First-principles data

1. TiIn2Br6 (Fm-3m): HSE06 calculated Eg^dir 2.32 eV
2. Ag3NaO4 (C2/m): HSE06 calculated Eg^dir 0.76 eV
3. Cr5F13 (C2/m): r2SCAN+U calculated Eg^dir 1.76 eV
4. TaBaF7 (R3): PBE calculated Eg^dir 5.76 eV